formula; system; theory; lattice parameter along the a axis [Å]; lattice constant b [Å]; c lattice constant [Å]; average of the 6 shortest interatomic distances from the doping site [Å]; ΔV/V (per-atom volumes) [%]
orthorhombic lanthanum indate; Ga replacing In (Ga_In), dopant: Ga, 12.5%; HSE06; 5.900; 8.186; 5.691; 2.038; -1.797